| Compound | Space group | System | Functional | Result | expt. |
|---|---|---|---|---|---|
| R-Nb$_2$O$_5$ | C2/m | - | r2SCAN | volumetric mass density 4.50 g/cm^3; energy relative to the most stable decomposition products 8 meV per atom; E$_{coh}$ per atom 6.75 eV per atom | Nb2O5 (phase not stated): density = 4.47 g/cm³ (given as specific gravity), cohesive energy = 6.79 eV per atom |
| Ba$_3$PtN | Cmcm | - | PBEsol | volumetric mass density 7.33 g/cm^3; DOS at E$_F$ 0.71 per eV per atom | - |
| Mg2Ir3Ge | P63/mmc | - | PBEsol | volumetric mass density 12.21 g/cm^3; DOS at E$_F$ 0.70 per eV per atom | - |
| Sc3Al2C2PO2 | R-3m | - | r2SCAN | volumetric mass density 3.56 g/cm^3; E$_{coh}$ per atom 6.15 eV per atom; DOS at E$_F$ 0.086 per eV per atom | - |
| Cs4PtAu3 | C2/m | - | r²SCAN+rVV10 | volumetric mass density 7.30 g/cm^3; energy relative to the most stable decomposition products 15 meV per atom; E$_{coh}$ per atom 2.86 eV per atom; DOS at E$_F$ 0.37 per eV per atom | - |
| LiAgIn2 | Fm-3m | - | r2SCAN | volumetric mass density 7.24 g/cm^3; energy relative to the most stable decomposition products 40 meV per atom; E$_{coh}$ per atom 2.50 eV per atom; DOS at E$_F$ 0.28 per eV per atom | - |
| Al$_3$BS$_6$ | C2 | - | r2SCAN | volumetric mass density 2.44 g/cm^3; E$_{coh}$ per atom 4.44 eV per atom | - |
| Zr3S4 | Pm-3m | - | r²SCAN+rVV10 | volumetric mass density 4.86 g/cm^3; E$_{coh}$ per atom 6.07 eV per atom; DOS at E$_F$ 0.525 per eV per atom | - |
| La6Pb2HO | Fm-3m | - | PBEsol | volumetric mass density 8.22 g/cm^3; DOS at E$_F$ 1.30 per eV per atom | - |
| Nb$_6$MoGe$_3$B$_8$ | P3m1 | - | r2SCAN | volumetric mass density 7.55 g/cm^3; energy relative to the most stable decomposition products 37 meV per atom; E$_{coh}$ per atom 6.49 eV per atom; DOS at E$_F$ 0.30 per eV per atom | - |
| Cs2MoCl6 | I4/mmm | - | r²SCAN+rVV10 | volumetric mass density 3.61 g/cm^3; energy relative to the most stable decomposition products -69 meV per atom; E$_{coh}$ per atom 3.55 eV per atom | - |
| ZnCrO4 | Cmcm | - | r²SCAN+rVV10 | volumetric mass density 4.29 g/cm^3; energy relative to the most stable decomposition products -58 meV per atom; E$_{coh}$ per atom 4.61 eV per atom | - |
| LaMgAs | P4/nmm | - | r2SCAN | volumetric mass density 4.84 g/cm^3; energy relative to the most stable decomposition products 273 meV per atom; E$_{coh}$ per atom 3.79 eV per atom; DOS at E$_F$ 0.33 per eV per atom | - |
| NbSiSb | P4/nmm | - | r2SCAN | volumetric mass density 7.35 g/cm^3; energy relative to the most stable decomposition products -28 meV per atom; E$_{coh}$ per atom 5.01 eV per atom; DOS at E$_F$ 0.16 per eV per atom | - |
| Li$_2$CrO$_3$ | Immm | - | r²SCAN+U | volumetric mass density 3.91 g/cm^3; energy relative to the most stable decomposition products 61 meV per atom; DOS at E$_F$ 0.27 per eV per atom | - |
| NbS3-I | P-1 | - | r²SCAN+rVV10 | volumetric mass density 4.09 g/cm^3; energy relative to the most stable decomposition products 21 meV per atom; E$_{coh}$ per atom 4.95 eV per atom | density = 4.143 g/cm³ (distorted ZrSe3 type) |
| La$_2$ReO$_5$ | I4/m | - | r2SCAN | volumetric mass density 7.49 g/cm^3; energy relative to the most stable decomposition products -48 meV per atom; E$_{coh}$ per atom 6.77 eV per atom | - |
| Mg$_3$Pd | Fm$\bar{3}$m | - | r2SCAN | volumetric mass density 4.14 g/cm^3; energy relative to the most stable decomposition products 59 meV per atom; E$_{coh}$ per atom 2.67 eV per atom; DOS at E$_F$ 0.32 per eV per atom | - |
| ErVO$_4$ | I4$_1$/a | - | r2SCAN | volumetric mass density 6.81 g/cm^3; energy relative to the most stable decomposition products 22 meV per atom | - |
| BaCaNi$_4$P$_4$ | P4/mmm | - | PBEsol | volumetric mass density 5.64 g/cm^3; DOS at E$_F$ 0.59 per eV per atom | - |
| CsAg$_3$TiS$_4$ | P$\bar{4}$3m | - | r²SCAN+rVV10 | volumetric mass density 4.24 g/cm^3; energy relative to the most stable decomposition products 56 meV per atom; E$_{coh}$ per atom 3.89 eV per atom | - |
| TlInSe$_2$ | R$\bar{3}$m | - | r2SCAN | volumetric mass density 7.27 g/cm^3; energy relative to the most stable decomposition products 25 meV per atom; E$_{coh}$ per atom 3.04 eV per atom | TlInSe2 (tetragonal, I4/mcm): density = 7.18 g/cm³ (single crystal, 293 K) |
| Sr2H2ICl | P4mm | - | r2SCAN | volumetric mass density 4.03 g/cm^3; energy relative to the most stable decomposition products 17 meV per atom; E$_{coh}$ per atom 3.38 eV per atom | - |
| PdCdSb | F-43m | - | r2SCAN | volumetric mass density 8.61 g/cm^3; energy relative to the most stable decomposition products -31 meV per atom; E$_{coh}$ per atom 2.95 eV per atom; DOS at E$_F$ 0.34 per eV per atom | - |
| TcO$_2$F$_3$ | P2$_1$/c | - | r²SCAN+rVV10 | volumetric mass density 4.01 g/cm^3; energy relative to the most stable decomposition products 8 meV per atom; E$_{coh}$ per atom 4.42 eV per atom | - |
| Ta$_2$N | P$\bar{3}$m1 | - | r2SCAN | volumetric mass density 15.59 g/cm^3; energy relative to the most stable decomposition products 122 meV per atom; E$_{coh}$ per atom 7.81 eV per atom; DOS at E$_F$ 0.37 per eV per atom | Ta2N (P63/mmc): cohesive energy = 7.98 eV per atom (atomization enthalpy at 298 K, thermochemical cycle); Ta2N (hexagonal): density = 15.81 g/cm³ |
| γ-SnF$_2$ | - | - | r²SCAN+rVV10 | volumetric mass density 5.00 g/cm^3; energy relative to the most stable decomposition products 9 meV per atom; E$_{coh}$ per atom 4.18 eV per atom | SnF2 (C2/c): density = 4.85 g/cm³ (293 K), cohesive energy = 3.81 eV per atom (heats of formation) |
| SbOBr | C2/m | - | r²SCAN+D4 | volumetric mass density 4.91 g/cm^3; energy relative to the most stable decomposition products 15 meV per atom | - |
| Tl$_2$TeO$_3$ | Cm | - | r²SCAN+rVV10 | volumetric mass density 7.79 g/cm^3; E$_{coh}$ per atom 3.62 eV per atom | - |
| TlPb3S4 | Cmmm | - | r2SCAN | volumetric mass density 7.56 g/cm^3; energy relative to the most stable decomposition products 33 meV per atom; E$_{coh}$ per atom 3.34 eV per atom; DOS at E$_F$ 0.36 per eV per atom | - |
| Sr$_{11}$In$_4$ | Pm$\bar{3}$m | without spin polarization | r2SCAN | volumetric mass density 3.91 g/cm^3; E$_{coh}$ per atom 2.21 eV per atom; DOS at E$_F$ 0.569 per eV per atom | - |
| LiBiS$_2$ | I4$_1$/amd | - | r²SCAN+rVV10 | volumetric mass density 5.46 g/cm^3; energy relative to the most stable decomposition products 13 meV per atom; E$_{coh}$ per atom 3.43 eV per atom | - |